K5AgS3 [P-62m, #189] (+1.5% biaxial strain parallel to (0001)) was studied in PBEsol (remark: doubtful), where its direction-averaged optical dielectric constant equals 4.010 and its mean long-wavelength refractive index equals 2.002.
Sr2BiTaO6 [Pmm2, #25] (under 4 GPa) was studied in vdW-DF2 (remark: doubtful), where its harmonic mean of the directional hole effective masses equals 1.106 m_0.
Within PBE, CuZnInSb2 [Pmmm, #47] (under 1.5 GPa) is found to have a cell parameter a of 3.110 Å, a cell length b of 3.910 Å, a cell length c of 9.472 Å, a crystallographic density D_x of 7.025 g/cc, a mean distance to the closest neighbouring atom of 2.744 Å and a shortest center-to-vertex distance in the In coordination polyhedron of 3.083 Å.
Hf3ZrO8 [P-42m] (+2% biaxial strain in the (001) plane) was studied in PBEsol, where its cell parameter a equals 5.137 Å, its cell length c equals 5.103 Å, its crystallographic density D_x equals 9.308 g/cc, its mean distance to the closest neighbouring atom equals 2.074 Å, its longest center-to-vertex distance in the Hf coordination polyhedron equals 2.079 Å and its strain component in the direction normal to (001) equals -0.765 %.